Calculated properties

HSE06 gives substitutional Cl on the O site in amorphous Ga-Zn-O (Ga:Zn = 5:1) (remark: a learned potential made the glass; not checked against measurements) a standard deviation over sites of the Fermi level, counted upwards from the conduction band minimum, at which the ion takes two electrons and parts into a neutral O vacancy and a distant ion (charge +1) of 0.34 eV.
HSE06 predicts that substitutional F on the O site in amorphous In-Ga-O (In:Ga = 1:2) (remark: a learned potential made the glass; not checked against measurements) has a standard deviation over sites of the Fermi level, counted upwards from the conduction band minimum, at which the ion takes two electrons and parts into a neutral O vacancy and a distant ion (charge +1) of 0.27 eV.
r2SCAN predicts that fluorine substituting for oxygen in amorphous indium gallium zinc oxide (In:Ga:Zn = 3:1:1) (remark: a learned potential made the glass; not checked against measurements; the sites that gave a value needn't be typical; some of the neutral vacancies are shallow in r2SCAN, and may ionise in a larger cell) has a standard deviation over sites of the Fermi level, counted upwards from the conduction band minimum, at which the ion takes two electrons and parts into a neutral O vacancy and a distant ion (charge +1) of 0.28 eV.
DD-PBE0 gives substitutional Cl on the O site in amorphous In-Zn-O (In:Zn = 1:2) (remark: a learned potential made the glass; not checked against measurements; the sites that gave a value needn't be typical; some of the neutral vacancies are shallow in r2SCAN, and may ionise in a larger cell) a standard deviation over sites of the Fermi level, counted upwards from the conduction band minimum, at which the ion takes two electrons and parts into a neutral O vacancy and a distant ion (charge +1) of 0.19 eV.